* α-Al2O3 (space group R-3c), C on O's site next to interstitial H, charge +3, atom: O with 1 C at 1.47 Å and 3 Al at 1.85 to 2.23 Å, 1.5 Å from the defect: r²SCAN ΔSCF (remark: such values missed their lab check) core-level O 1s binding-energy shift (relative to the perfect crystal) 3.15 eV, initial-state part of the O 1s shift (relative to the perfect crystal) 3.44 eV, final-state (screening) part of the O 1s shift (relative to the perfect crystal) -0.29 eV
* reduced-density amorphous InGaZnO4 (ρ = 4.75 g cm⁻³), O atom (neighbours Zn at 2.04 Å (which has 4 O), In at 2.11 Å (5 O), In at 2.15 Å (6 O), In at 2.20 Å (5 O)), defect-free quenched configuration #5: r²SCAN ΔSCF (remark: not checked against measurements; a learned potential made the glass) core-level O 1s binding-energy shift (relative to its element's mean in the defect-free film) -0.28 eV
* amorphous In-Ga-O with In:Ga = 3:1, O atom (neighbours Ga at 1.90 Å (which has 3 O), Ga at 2.14 Å (4 O), In at 2.19 Å (6 O), In at 2.37 Å (6 O); 2.61 Å from the defect) at an O vacancy (charge 0; the missing O was bonded to 1 In and 2 Ga; nearest metals Ga at 1.6 Å, Ga at 1.9 Å, In at 2.0 Å, Ga at 3.2 Å and In at 3.2 Å): r²SCAN ΔSCF (remark: not checked against measurements; a learned potential made the glass) core-level O 1s binding-energy shift (relative to its element's mean in the defect-free film) -0.03 eV
* SiO2 on Si(110) (model 2), O atom (bonded to 2 Si at 1.60 to 1.62 Å with an angle of 138°; 4.1 Å into the amorphous SiO2 from the interface) in a stack: HSE06 ΔSCF (remark: atoms' shifts narrowly missed their lab check; one small model of the interface) core-level O 1s binding-energy shift (relative to the mean line inside the amorphous SiO2) -0.13 eV